Computed values

HSE06 on r2SCAN geometries predicts that an In atom (bonded to 6 O; 3.43 Å from the defect) at interstitial H (charge -1; as H on metal; nearest metals Zn at 1.8 Å, Zn at 1.9 Å, In at 2.1 Å, Zn at 2.9 Å and Zn at 3.0 Å) in a-In-Zn-O (cation ratio In:Zn = 1:3) (remark: such values missed their lab check, which had only other elements; a learned potential made the glass; usually not the lowest form at this charge; the sign means little, as η is near 1) has a ¹¹⁵In NMR quadrupolar coupling parameter C_Q of 172 MHz. r²SCAN gives an In atom (bonded to 5 O and 1 H; to 5 O without the defect; 2.42 Å from the defect) at interstitial H (charge -1; as H on metal; nearest metals In at 1.8 Å, In at 2.3 Å, In at 2.4 Å, Zn at 2.7 Å and In at 3.4 Å) in amorphous multicomponent oxide with In, Ga and Zn cations in a mole ratio of 5:1:3 (remark: such values missed their lab check, which had only other elements; a learned potential made the glass; usually not the lowest form at this charge; includes a lasting rearrangement of the glass) a ¹¹⁵In NMR quadrupolar coupling parameter C_Q of 360 MHz and an asymmetry η_Q of the quadrupole coupling tensor of 0.41. HSE06 on r2SCAN geometries gives an In atom (bonded to 4 O; 3.97 Å from the defect) at an O vacancy holding one H (charge +1; as H on metal; the missing O was bonded to 2 Ga and 1 Zn; nearest metals Ga at 1.8 Å, Ga at 2.1 Å, Zn at 2.7 Å, In at 3.6 Å and In at 3.9 Å) in InGaZnO4 (amorphous, low density, 5.24 g/cm³) (remark: such values missed their lab check, which had only other elements; a learned potential made the glass) a ¹¹⁵In NMR quadrupolar coupling parameter C_Q of 298 MHz. HSE06 on r2SCAN geometries gives an In atom (bonded to 6 O; 2.61 Å from the defect) at interstitial H (charge -1; as a hydroxyl; nearest metals In at 2.6 Å, In at 2.6 Å, In at 2.7 Å, Ga at 2.8 Å and Ga at 2.9 Å) in a-In-Ga-O (cation ratio In:Ga = 3:1) (remark: such values missed their lab check, which had only other elements; a learned potential made the glass; it may ionize in a larger cell; metals trap two of the electrons, and in HSE06 such forms are almost never as stable as charge +1) a ¹¹⁵In NMR quadrupolar coupling parameter C_Q of 61 MHz. r²SCAN predicts that an In atom (bonded to 5 O; 3.51 Å from the defect) at interstitial H (charge -1; as H on metal; nearest metals In at 2.0 Å, In at 2.0 Å, In at 2.5 Å, In at 3.0 Å and Zn at 3.1 Å) in amorphous In-Ga-Zn oxide (In:Ga:Zn = 10:1:1) (remark: such values missed their lab check, which had only other elements; a learned potential made the glass; usually not the lowest form at this charge) has a ¹¹⁵In NMR quadrupolar coupling parameter C_Q of 79 MHz and an asymmetry η_Q of the quadrupole coupling tensor of 0.37. r²SCAN gives an In atom (bonded to 5 O; 3.97 Å from the defect) at an O vacancy holding two H (charge 0; as two H on metals; the missing O was bonded to 2 In, 1 Ga and 1 Zn; nearest metals In at 2.1 Å, In at 2.1 Å, Ga at 2.3 Å, Zn at 2.8 Å and Ga at 3.3 Å) in amorphous multicomponent oxide with In, Ga and Zn cations in a mole ratio of 3:1:2 (remark: such values missed their lab check, which had only other elements; a learned potential made the glass; includes a lasting rearrangement of the glass) a ¹¹⁵In NMR quadrupolar coupling parameter C_Q of -218 MHz and an asymmetry η_Q of the quadrupole coupling tensor of 0.09. HSE06 on r2SCAN geometries predicts that an In atom (bonded to 6 O; to 5 O without the defect; 3.82 Å from the defect) at an O vacancy holding one H (charge -1; as H on metal; the missing O was bonded to 1 In, 1 Ga and 1 Zn; nearest metals Zn at 1.9 Å, In at 2.2 Å, Ga at 2.4 Å, Ga at 3.0 Å and Ga at 3.4 Å) in amorphous multicomponent oxide with In, Ga and Zn cations in a mole ratio of 2:1:1 (remark: such values missed their lab check, which had only other elements; a learned potential made the glass; metals trap two of the electrons, and in HSE06 such forms are almost never as stable as charge +1; includes a lasting rearrangement of the glass) has a ¹¹⁵In NMR quadrupolar coupling parameter C_Q of 271 MHz. r²SCAN gives an In atom (with a share of the trapped electrons; neighbours O at 2.09, 2.11, 2.11 and 2.13 Å; nearest metal In at 2.83 Å; 2.08 Å from the defect) at an O vacancy holding one H (charge -1; as H on metal; the missing O was bonded to 2 In and 1 Ga; nearest metals In at 1.8 Å, In at 2.1 Å, Ga at 2.1 Å, In at 3.7 Å and Ga at 3.7 Å) in a-In-Ga-O (cation ratio In:Ga = 1:1) (remark: such values missed their lab check, which had only other elements; a learned potential made the glass; metals trap two of the electrons, and in HSE06 such forms are almost never as stable as charge +1) a ¹¹⁵In NMR quadrupolar coupling parameter C_Q of 221 MHz and an asymmetry η_Q of the quadrupole coupling tensor of 0.57. LAK on r2SCAN geometries gives an In atom (neighbours O at 2.14, 2.19, 2.21 and 2.27 Å; H at 1.84 Å; nearest metal Ga at 3.13 Å; 1.84 Å from the defect) at an O vacancy holding one H (charge +1; as H on metal; the missing O was bonded to 2 In, 1 Ga and 1 Zn; nearest metals In at 2.1 Å, In at 2.3 Å, Ga at 2.3 Å, Zn at 3.0 Å and Zn at 3.4 Å) in amorphous In-Ga-Zn oxide (In:Ga:Zn = 2:1:3) (remark: such values missed their lab check, which had only other elements; a learned potential made the glass) a ¹¹⁵In NMR quadrupolar coupling parameter C_Q of 255 MHz and an asymmetry η_Q of the quadrupole coupling tensor of 0.44. LAK on r2SCAN geometries predicts that an In atom (bonded to 5 O; 3.92 Å from the defect) at an O vacancy holding one H (charge -1; as H on metal; the missing O was bonded to 1 In, 1 Ga and 1 Zn; nearest metals Ga at 1.4 Å, In at 1.8 Å, Zn at 2.2 Å, In at 3.2 Å and Zn at 3.3 Å) in amorphous multicomponent oxide with In, Ga and Zn cations in a mole ratio of 4:2:3 (remark: such values missed their lab check, which had only other elements; a learned potential made the glass; it may ionize in a larger cell; metals trap two of the electrons, and in HSE06 such forms are almost never as stable as charge +1) has a ¹¹⁵In NMR quadrupolar coupling parameter C_Q of -185 MHz. LAK on r2SCAN geometries predicts that an In atom (bonded to 5 O; 2.91 Å from the defect) at interstitial H (charge -1; as a hydroxyl; nearest metals Zn at 2.4 Å, Zn at 2.5 Å, In at 2.6 Å, Zn at 2.7 Å and In at 2.9 Å) in a-In-Zn-O (cation ratio In:Zn = 1:5) (remark: such values missed their lab check, which had only other elements; a learned potential made the glass; it may ionize in a larger cell; metals trap two of the electrons, and in HSE06 such forms are almost never as stable as charge +1) has a ¹¹⁵In NMR quadrupolar coupling parameter C_Q of -163 MHz. LAK on r2SCAN geometries gives an In atom (bonded to 5 O; to 6 O without the defect; 2.55 Å from the defect) at an O vacancy holding two H (charge 0; as two H on metals; the missing O was bonded to 1 In and 3 Zn; nearest metals Zn at 1.9 Å, Zn at 2.1 Å, Zn at 2.3 Å, In at 2.6 Å and Zn at 3.1 Å) in amorphous In-Ga-Zn oxide (In:Ga:Zn = 1:1:4) (remark: such values missed their lab check, which had only other elements; a learned potential made the glass) a ¹¹⁵In NMR quadrupolar coupling parameter C_Q of 137 MHz. HSE06 on r2SCAN geometries gives an In atom (bonded to 6 O; 3.84 Å from the defect) at interstitial H (charge +1; as a hydroxyl; nearest metals In at 2.9 Å, In at 2.9 Å, In at 2.9 Å, In at 3.1 Å and In at 3.1 Å) in amorphous-phase In2O3 (remark: such values missed their lab check, which had only other elements; a learned potential made the glass) a ¹¹⁵In NMR quadrupolar coupling parameter C_Q of 221 MHz. HSE06 on r2SCAN geometries predicts that an In atom (bonded to 6 O at 2.10 to 2.35 Å) in amorphous multicomponent oxide with In, Ga and Zn cations in a mole ratio of 2:2:1 (quenched, defect-free, sample ID 8) (remark: such values missed their lab check, which had only other elements; a learned potential made the glass) has a ¹¹⁵In NMR quadrupolar coupling parameter C_Q of -139 MHz. r²SCAN predicts that an In atom (bonded to 6 O; 2.59 Å from the defect) at interstitial H (charge +1; as a hydroxyl; nearest metals In at 2.3 Å, Zn at 2.5 Å, In at 2.6 Å, In at 2.6 Å and In at 2.9 Å) in a-In-Zn-O (cation ratio In:Zn = 1:1) (remark: such values missed their lab check, which had only other elements; a learned potential made the glass) has a ¹¹⁵In NMR quadrupolar coupling parameter C_Q of -192 MHz and an asymmetry η_Q of the quadrupole coupling tensor of 0.27. HSE06 on r2SCAN geometries predicts that an In atom (bonded to 6 O; to 5 O without the defect; 2.32 Å from the defect) at an O vacancy (charge +2; the missing O was bonded to 4 In; nearest metals In at 2.1 Å, In at 2.2 Å, In at 2.3 Å, In at 2.3 Å and In at 3.4 Å) in a-In-Zn-O (cation ratio In:Zn = 5:1) (remark: such values missed their lab check, which had only other elements; a learned potential made the glass; includes a lasting rearrangement of the glass) has a ¹¹⁵In NMR quadrupolar coupling parameter C_Q of 295 MHz. r²SCAN predicts that an In atom (bonded to 6 O; 3.03 Å from the defect) at an O vacancy holding one H (charge -1; as H on metal; the missing O was bonded to 2 In and 2 Zn; nearest metals Zn at 1.8 Å, In at 2.0 Å, Zn at 2.3 Å, In at 2.7 Å and In at 3.7 Å) in amorphous In-Ga-Zn oxide (In:Ga:Zn = 5:1:6) (remark: such values missed their lab check, which had only other elements; a learned potential made the glass; it may ionize in a larger cell; metals trap two of the electrons, and in HSE06 such forms are almost never as stable as charge +1) has a ¹¹⁵In NMR quadrupolar coupling parameter C_Q of 173 MHz and an asymmetry η_Q of the quadrupole coupling tensor of 0.57. HSE06 on r2SCAN geometries predicts that an In atom (bonded to 5 O and 1 H; to 6 O without the defect; 2.13 Å from the defect) at an O vacancy holding one H (charge -1; as H on metal; the missing O was bonded to 2 In and 2 Zn; nearest metals Zn at 2.0 Å, In at 2.1 Å, In at 2.3 Å, Zn at 2.4 Å and Ga at 2.7 Å) in amorphous In-Ga-Zn oxide (In:Ga:Zn = 2:1:2) (remark: such values missed their lab check, which had only other elements; a learned potential made the glass; it may ionize in a larger cell; metals trap two of the electrons, and in HSE06 such forms are almost never as stable as charge +1) has a ¹¹⁵In NMR quadrupolar coupling parameter C_Q of 146 MHz. r²SCAN predicts that an In atom (bonded to 5 O and 1 H; to 5 O without the defect; 2.20 Å from the defect) at interstitial H (charge -1; as H on metal; nearest metals In at 1.8 Å, In at 2.2 Å, In at 2.5 Å, In at 3.0 Å and In at 3.2 Å) in a-In-Ga-O (cation ratio In:Ga = 2:1) (remark: such values missed their lab check, which had only other elements; a learned potential made the glass; usually not the lowest form at this charge; includes a lasting rearrangement of the glass) has a ¹¹⁵In NMR quadrupolar coupling parameter C_Q of 139 MHz and an asymmetry η_Q of the quadrupole coupling tensor of 0.45. HSE06 on r2SCAN geometries predicts that an In atom (bonded to 4 O; to 5 O without the defect; 3.23 Å from the defect) at interstitial H (charge +1; as a hydroxyl; nearest metals Zn at 2.3 Å, Ga at 2.4 Å, Ga at 2.7 Å, Zn at 2.9 Å and Zn at 3.1 Å) in amorphous multicomponent oxide with In, Ga and Zn cations in a mole ratio of 1:1:2 (remark: such values missed their lab check, which had only other elements; a learned potential made the glass; includes a lasting rearrangement of the glass) has a ¹¹⁵In NMR quadrupolar coupling parameter C_Q of 206 MHz. r²SCAN predicts that an In atom (neighbours O at 2.11, 2.17, 2.25, 2.25 and 2.38 Å; H at 1.87 Å; nearest metal In at 3.23 Å; 1.8 Å from the defect) at an O vacancy holding one H (charge -1; as H on metal; the missing O was bonded to 4 In; nearest metals In at 1.8 Å, In at 2.0 Å, In at 2.6 Å, In at 2.8 Å and In at 3.4 Å) in amorphous In-Ga-Zn oxide (In:Ga:Zn = 4:1:1) (remark: such values missed their lab check, which had only other elements; a learned potential made the glass; it may ionize in a larger cell; metals trap two of the electrons, and in HSE06 such forms are almost never as stable as charge +1) has a ¹¹⁵In NMR quadrupolar coupling parameter C_Q of -251 MHz and an asymmetry η_Q of the quadrupole coupling tensor of 0.12.